Task: estimate the optB88-vdW result for trigonal Nb₂HfN₃ (P3̄m1, #164) (external pressure of 5 GPa).
Answer: theoretical band gap 0.0 eV

Task: estimate the SCAN result for tetragonal TaSc (P4/mmm, #123).
Answer: volume 20 Å³ per atom

Q: What does DFT (PBE) give for ZrSnPt2S8 (C2/m)?
A: The hole mass (harmonic mean over directions) is 0.882 m_e.

Q: What does GFN1-xTB (tight binding) give for monoclinic SnSi₂ (C2/m, #12)?
A: The volume is 25 Å³ per atom.

Task: estimate the DFT-LDA result for cubic Laves phase Zn₂Mg.
Answer: density of states within about 0.2 eV of the Fermi level 0.214 states/eV per atom

Q: What does PBE0 give for trigonal MgGeZnO₃ (P3m1, #156) (same cell size and shape as MgCdZnO₃)?
A: The theoretical smallest direct gap is 2.716 eV.

Task: estimate the DFT-LDA result for CoPtPdRu (Pmmm).
Answer: density of states within about 0.2 eV of the Fermi level 1.678 states/eV per atom, mean Fermi velocity 2.870 10⁵ m/s, spin polarisation near the Fermi level -13.41 % and largest spin moment on one atom 1.559 μB

Task: estimate the DFT (PBE) result for matlockite (PbFCl) (P4/nmm) (remark: doubtful).
Answer: hole mass (harmonic mean over directions) 1.515 m_e